Computed values

At the DD-r2SCANH with spin-orbit coupling level, AlSiTe (space group R-3m) shows a theoretical band gap of 1.84 eV.
At the PBEsol+DMFT at 600 K with a fixed double counting, paramagnetic level, CoV8 (space group I4/mmm) shows a gap in the paramagnetic DMFT spectral function of 0.0 eV, a mass enhancement m*/m from DFT+DMFT of 1.27, a Sommerfeld constant per formula unit calculated within DMFT of 33.2 mJ/(mol K²), a largest equal-time local moment along one axis in DMFT of 1.89 μB and a maximum persistent local magnetic moment along one axis in the paramagnetic state (DMFT) of 0.23 μB.
At the r2SCAN level, the (011) surface of CoFeB (space group Ima2) shows a surface energy per unit area of 2.87 J/m^2.
At the HSE06 level, SnGa4Sb2Se (space group I-42m) shows a theoretical band gap of 0.45 eV.